DFT results

1. amorphous SiO₂ surface with Si-CH₃ species at an areal density of 4.1 nm⁻², Si atom (in a molecule with no bond to the surface; bonded to 2 H and 2 N) of intact adsorbed SiH2(NEt2)2, adsorption density 0.69 nm⁻²: PBEsol ΔSCF on r2SCAN+rVV10 geometries (remark: not checked against measurements; one small patch, and a learned potential made the glass) core-level Si 2p3/2 binding-energy shift (relative to Si bonded to 2 H and 2 N in gaseous SiH2(NEt2)2) -0.82 eV